{"formula": "ZnInGaO4", "sg": "R3m", "case": "Na on Zn's site, ordered model, charge -1, no free-carrier scattering, 1e20 defects/cm³, averaged over directions", "xc": "r²SCAN + T-matrix and Boltzmann transport", "remark": "this method missed its lab check on dopants that give free carriers; the change in the bonds probably reaches beyond the atoms calculated; the real, disordered material conducts heat much less well", "lattice thermal conductivity κL at 300 K in the mass-only approximation for defect scattering [W/m-K]": 23.5}
{"formula": "nickel monoaluminide", "sg": "Pm-3m", "case": "Sn replacing Ni", "xc": "DFT-PBEsol", "remark": "not checked against measurements; may not be converged with the cell's size", "formation energy relative to the most stable Sn site in the extreme Ni-rich limit, where a native defect has zero formation energy [eV]": 3.04, "formation energy relative to the most stable Sn site in the extreme Al-rich limit, where a native defect has zero formation energy [eV]": 1.05, "E_f − E_f,min for Sn sites at mid-range chemical potentials [eV]": 2.05}
{"formula": "host Hf-O bond close to the interface of an amorphous HfO2 film on amorphous InGaZnO4", "case": "1.5 Å into the amorphous HfO2 from interface 2, total charge 0, reaction: Hf-O + H2 → Hf-H + H-O", "xc": "RPBE", "remark": "one path at one site in one model; more than one step, with one saddle converged; not checked against measurements", "activation barrier in the forward direction [eV]": 0.87, "reverse reaction barrier [eV]": 0.51}
{"formula": "cyclo[C(CH2CH3)(SiI2)CHCHCHCH] ring on Ni-terminated Ni2Si(100), δ phase, axes ordered b < a < c", "xc": "rev-vdW-DF2", "remark": "some starts fell apart, so it may be short-lived", "d_min(Si–Ni), adsorbate Si to surface Ni [Å]": 2.26, "d_min(Si_ads-Si_surf) [Å]": 2.85, "d_min(I–Ni), adsorbate I to surface Ni [Å]": 2.54, "d_min(C–Ni), adsorbate C to surface Ni [Å]": 2.06, "d_max(C-C) within the adsorbate [Å]": 1.57, "carbon–silicon bond length in the adsorbate [Å]": 1.94}
{"formula": "an isolated pair of neutral N and Pt atoms", "case": "lowest electronic state found, relative to the separate atoms", "xc": "scalar-relativistic ωB97M-V", "remark": "not checked against measurements", "interaction energy at a separation of 0.5 Å [eV]": 832.6, "interaction energy at a separation of 0.6 Å [eV]": 457.4, "interaction energy at a separation of 0.7 Å [eV]": 252.8}
{"formula": "layered Ruddlesden-Popper perovskite Ba2HfO4", "case": "film with 0% biaxial strain in the (001) plane, I4/mmm symmetry, ideal Ruddlesden-Popper frame with a ≤ b, single-domain state at constant strain and 0 K", "xc": "DFT (LDA)", "remark": "not checked against measurements", "out-of-plane dielectric constant between fields of ±1 MV/cm": 18.8, "induced OOP polarization at a bias field of 1 MV/cm [μC/cm2]": 1.57, "out-of-plane energy storage density at 1 MV/cm [J/cm³]": 0.79}
{"formula": "MoO(OH)Cl2_ads → MoO2Cl2_ads + H_ads on silicon-terminated Mo5Si3(110)", "xc": "harmonic transition-state theory on RPBE//rev-vdW-DF2", "remark": "a lower path, on which other bonds change too, may exist; the barrier may be far too high, as the path may not begin at the reactant's lowest pose", "log10 kb (s⁻¹ per site, unit coverages) at 300 °C": 4.1}
{"formula": "the gas-phase reaction CHCNH2 → CHCNH + H", "xc": "a collision-limit estimate on ωB97M(2)//PBE0-D3(BJ) with Lindemann falloff", "remark": "not checked against measurements", "common logarithm of an upper bound to k in s⁻¹ at 300 °C, N2 bath gas at 100 Pa": -17.9}